Si2BP (I-42d) by AMSET without the carriers' screening of phonons (r²SCAN's bands fitted to HSE06's, with spin-orbit coupling) => p-type carrier mobility at 900 K computed with AMSET 114 cm² V⁻¹ s⁻¹, (S²σ)_max for hole doping (AMSET, T = 900 K) 93.9 μW/(cm K²), Seebeck coefficient calculated with AMSET at 900 K and a hole concentration of 10¹⁹ cm⁻³ 468 μV/K, maximum p-type thermoelectric figure of merit at 900 K (assumed κL) 2.41, hole drift mobility along the second-best axis at T = 900 K from AMSET 118 cm² V⁻¹ s⁻¹, polar optical phonon scattering rate of holes in the pure crystal at 900 K 27.6 per ps